First-principles data

* Ru<sub>3</sub>PtGeSi<sub>3</sub> [Pm], in the PtNi<sub>3</sub>GeSi<sub>3</sub> lattice: PBEsol mean nearest-neighbour (NN) spacing 2.362 angstrom, average of the 10 shortest interatomic distances from the Ru site 2.536 angstrom
* WO3 [Pm-3m], -1.5% uniaxial strain along [110], other dimensions held: PBEsol mean nearest-neighbour (NN) spacing 1.890 angstrom, shortest W–neighbor distance in the first coordination shell 1.886 angstrom, d<sub>max</sub> from W to its first coordination shell 1.901 angstrom
* Ta<sub>3</sub>WO<sub>8</sub> [Pmmm], uniaxially strained by +1.6% along [100], zero transverse strain: PBE mean nearest-neighbour (NN) spacing 2.032 angstrom, shortest Ta–neighbor distance in the first coordination shell 2.027 angstrom, d<sub>max</sub> from Ta to its first coordination shell 2.088 angstrom
* NbTiHfN<sub>3</sub> [Imm2], applied [010]–[100] shear of +3%: PBEsol mean nearest-neighbour (NN) spacing 2.156 angstrom, shortest Hf–neighbor distance in the first coordination shell 2.168 angstrom, d<sub>max</sub> from Hf to its first coordination shell 2.200 angstrom
* Ba2BiSbS6 [C2/m], +4.5% uniaxial strain along [100], other dimensions held: PBE mean nearest-neighbour (NN) spacing 2.724 angstrom, shortest Bi–neighbor distance in the first coordination shell 2.787 angstrom, d<sub>max</sub> from Bi to its first coordination shell 2.883 angstrom
* Pb<sub>3</sub>Si<sub>3</sub>N<sub>8</sub> [R3], in the Ge<sub>3</sub>Si<sub>3</sub>N<sub>8</sub> lattice: PBEsol mean nearest-neighbour (NN) spacing 1.827 angstrom, average of the 4 shortest interatomic distances from the Pb site 2.062 angstrom
* Si<sub>2</sub>CGe [R3m], biaxially strained by +1% in the (0001) plane, cell otherwise fixed: PBE mean nearest-neighbour (NN) spacing 2.055 angstrom, shortest C–neighbor distance in the first coordination shell 1.920 angstrom, d<sub>max</sub> from C to its first coordination shell 2.089 angstrom
* Sn<sub>3</sub>ZrO<sub>6</sub> [P4/mmm], in the TiSn<sub>3</sub>O<sub>6</sub> lattice: PBEsol mean nearest-neighbour (NN) spacing 2.145 angstrom, average of the 6 shortest interatomic distances from the Zr site 2.000 angstrom
* GeSnO3 [Pm-3m], on the lattice of GeTiO3: PBEsol mean nearest-neighbour (NN) spacing 2.079 angstrom, average of the 6 shortest interatomic distances from the Sn site 1.920 angstrom
* fluorite-type Ga<sub>2</sub>Pt [Fm-3m], in the PtAl<sub>2</sub> lattice: r2SCAN mean nearest-neighbour (NN) spacing 2.557 angstrom, average of the 4 shortest interatomic distances from the Ga site 2.557 angstrom
* ZnMgO<sub>2</sub> [Cm], biaxially strained by -3% in the (001) plane, cell otherwise fixed: PBEsol mean nearest-neighbour (NN) spacing 1.929 angstrom, shortest O–neighbor distance in the first coordination shell 1.919 angstrom, d<sub>max</sub> from O to its first coordination shell 1.952 angstrom
* austenitic GaMnNi<sub>2</sub>, uniaxially strained by +1.5% along [111], zero transverse strain: PBEsol mean nearest-neighbour (NN) spacing 2.478 angstrom, shortest Ni–neighbor distance in the first coordination shell 2.477 angstrom, d<sub>max</sub> from Ni to its first coordination shell 2.514 angstrom
* MoSSe, sheet, -3% biaxial strain in its plane: r2SCAN mean nearest-neighbour (NN) spacing 2.426 angstrom, vertical distance between the top and bottom atoms 3.425 angstrom, shortest Se–neighbor distance in the first coordination shell 2.509 angstrom, d<sub>max</sub> from Se to its first coordination shell 2.514 angstrom
* TaTiLaO<sub>6</sub> [Pna2<sub>1</sub>], biaxially strained by -2.25% in the (001) plane, cell otherwise fixed: PBE mean nearest-neighbour (NN) spacing 1.971 angstrom, shortest O–neighbor distance in the first coordination shell 1.853 angstrom, d<sub>max</sub> from O to its first coordination shell 2.134 angstrom
* Al<sub>5</sub>Ti [C2/m], in the NiAl<sub>5</sub> lattice: PBE mean nearest-neighbour (NN) spacing 2.728 angstrom, average of the 12 shortest interatomic distances from the Ti site 2.762 angstrom
* Fe3Co2Ni [P-3m1], +2.25% biaxial strain in the (0001) plane, other dimensions held: PBEsol mean nearest-neighbour (NN) spacing 2.420 angstrom, shortest Ni–neighbor distance in the first coordination shell 2.423 angstrom, d<sub>max</sub> from Ni to its first coordination shell 2.479 angstrom